First-principles data

| formula | space group | functional | remark | formation energy referenced to the Pmm2 phases of TiMo2NbSe8 and TiMo2NbTe8 [meV per atom] |
|---|---|---|---|---|
| NbMo2TiTe3Se5 | Pm | PET-OMat-S (machine-learned potential) | doubtful: it includes the strain energy of another functional's geometry | -2.163 |